| compound | space group | case | functional | remark | result |
|---|---|---|---|---|---|
| wurtzite ZnO | P63mc | vacancy of O, charge +1, spin 1/2, about C3v symmetry, nucleus: Zn with 3 O at 1.93 to 1.94 Å, with the most spin, mean of 3 alike | DD-PBE0 on HSE06 geometries | this charge is never the stable one | quadrupole coupling constant of ⁶⁷Zn 44.2 MHz; spin density integrated over the atom's Voronoi cell 0.160 electrons |
| InGaZnO4 | P2/m | S on O's site, Ga and Zn ordered in rows, charge +3, spin 1/2, on the O site with 3 In and 1 Zn at a mean 2.12 Å, about C1 symmetry, nucleus: Zn with 3 O at 1.85 to 1.99 Å and 1 S at 2.37 Å, 2.37 Å from the atom with the most spin | HSE06 hybrid DFT | this charge is never the stable one; the sign means little, as η is near 1 | quadrupole coupling constant of ⁶⁷Zn 40.7 MHz; quadrupole asymmetry parameter 0.92 |